Calculations on tetragonal Mn₂AuGe (P4/mmm) with HSE yield a frequency of the lowest Γ-point optical mode (negative values denote imaginary frequencies) of 55.69 cm-1.
With r²SCAN+D3(BJ)-ATM, we obtain for cubic YGaF₆ (Fm-3m) a frequency of the lowest Γ-point optical mode (negative values denote imaginary frequencies) of -37.85 cm-1, an average high-frequency dielectric constant of 1.966, a directionally averaged long-wavelength refractive index of 1.402 and an optical birefringence (extraordinary minus ordinary) of 0.000.
With GGA-PBEsol, we obtain for tetragonal Sc₂GaAl₂N₅ (I-4m2) (lattice fixed to that of In₂GaAl₂N₅) a frequency of the lowest Γ-point optical mode (negative values denote imaginary frequencies) of 100.3 cm-1, an average high-frequency dielectric constant of 6.043, a directionally averaged long-wavelength refractive index of 2.458 and an optical birefringence (extraordinary minus ordinary) of 0.033.
With r²SCAN, we obtain for Ba4GeP (P4/mmm) (+3.6% shear strain between [110] and [001]) a frequency of the lowest Γ-point optical mode (negative values denote imaginary frequencies) of 33.12 cm-1.